RhO(CH2CHCH2) adsorbed on the Rh (211) facet by rev-vdW-DF2 -> shortest Rh-Rh bond length at the adsorbate/surface interface 2.60 Å, closest C(ads)–Rh(surf) contact 2.15 Å, closest H(ads)–Rh(surf) contact 1.93 Å, closest O(ads)–Rh(surf) contact 2.00 Å, d(C–H) in the adsorbate 1.15 Å, longest carbon-carbon bond length in the adsorbate 1.48 Å